First-principles data

compound	space group	functional	shear modulus [GPa]	Young's modulus [GPa]
monoclinic LuFe$_2$O$_5$ (lutetium iron oxide)	P2$_1$/c, #14	r2SCAN+U	74	195